First-principles data

Compound  Symmetry  Functional  Result  measured
Kr  Im$\bar{3}$m  HSE06+D3  mass density 2.511 g/cm^3; mean nearest-neighbor separation 4.160 Å; a-axis length 4.803 Å; minimum pair distance r$_{min}$ around Kr sites 4.160 Å  Kr (solid, Fm-3m): density = 3.092 g/cm³ (0 K)
RbCrSe2  R-3m  DFT (PBEsol)  mass density 5.138 g/cm^3; mean nearest-neighbor separation 2.747 Å; a-axis length 3.822 Å; c-axis lattice parameter 22.65 Å; ⟨d⟩ from the Rb site to its 12 NNs 3.574 Å  -
ZrZnPbAl  Pmmm  DFT (PBEsol)  mass density 8.426 g/cm^3; mean nearest-neighbor separation 2.938 Å; a-axis length 4.146 Å; lattice constant b 4.163 Å; c-axis lattice parameter 4.461 Å; ⟨d⟩ from the Pb site to its 12 NNs 3.011 Å  -
Mo$_{4}$Rh$_{8}$Co$_{3}$Ru  Cm  DFT (r2SCAN)  mass density 11.39 g/cm^3; mean nearest-neighbor separation 2.625 Å; a-axis length 10.77 Å; lattice constant b 8.597 Å; c-axis lattice parameter 5.395 Å; conventional-cell β 119.9 deg  -
Mg$_{8}$TiSi$_{3}$O$_{16}$  Pm  DFT (r2SCAN)  mass density 3.291 g/cm^3; mean nearest-neighbor separation 1.784 Å; a-axis length 4.815 Å; lattice constant b 5.982 Å; c-axis lattice parameter 10.21 Å; conventional-cell β 90.02 deg  -
ordered Mg$_{0.5}$Zn$_{0.5}$SiO$_{3}$  P3m1  DFT (r2SCAN)  mass density 4.243 g/cm^3; mean nearest-neighbor separation 1.773 Å; a-axis length 3.091 Å; c-axis lattice parameter 11.44 Å; ⟨d⟩ from the Mg site to its 6 NNs 2.095 Å  -
ZrPt$_{3}$SSe$_{7}$  Cm  r2SCAN+rVV10  mass density 7.780 g/cm^3; mean nearest-neighbor separation 2.505 Å; a-axis length 23.81 Å; lattice constant b 3.710 Å; c-axis lattice parameter 6.305 Å; conventional-cell β 104.8 deg  -
Pt$_{3}$SnSb$_{2}$  Cmcm  DFT (r2SCAN)  mass density 12.71 g/cm^3; mean nearest-neighbor separation 2.756 Å; a-axis length 12.52 Å; lattice constant b 7.191 Å; c-axis lattice parameter 5.502 Å; ⟨d⟩ from the Sn site to its 6 NNs 2.777 Å  -